Calculated properties

Crystal, Case, Method, Remark, Result
p(2×2) buckled-dimer reconstruction of clean Si(100), "band of the antisymmetric N-C stretch of CH3 bonded to N (mixed with the bend of CH bonded to two C and Hf; rock of CH3 bonded to N; the 3rd highest in wavenumber of 3 such; one mode per cell) at the reacting site after the step HfCp(NMe2)3 → Hf(C5H5)(NMe2)2* + NMe2*, cell covering 1.2 square nanometres", PBEsol, "not checked against measurements; the product may have lower forms; rough, from few k-points", sum of the two in-plane components of the infrared intensity per cell 5.8 km/mol
α-cristobalite SiO2(101) with 4.9 single silanols per nm², "band of the bend of OH bonded to Si (mixed with the Si-O stretch of OH bonded to Si; 2 modes per cell) at the reacting site after the step O-HfI3* + H2O → O-HfI2(OH)* + HI (earlier: HfI4 binds at O-H and loses I as HI), 1.6 nm² cell", rev-vdW-DF2, not checked against measurements; the product may have lower forms, IIR per cell (E ⊥ surface) 120 km/mol
β-Si3N4(0001) with 6.0 NH2 and 6.0 NH per nm², "band of the antisymmetric Si-N stretch of NH bonded to two Si (one mode per cell) at the reacting site before the step N-H* + HfCl4 → N-HfCl3* + HCl, 1.5 nm² cell", r2SCAN+rVV10, "not checked against measurements; less sure, as it couples to atoms that were held", IIR per cell (E ⊥ surface) 2.7 km/mol